DFT results

formula  system  method  remark  energy relative to 0.667 anatase TiO2 + 0.333 rutile GeO2 [meV per formula unit]
a (100) superlattice of anatase TiO2 and GeO2  2 and 1 cation planes in turn, stress-free  LDA  not checked against measurements  114.2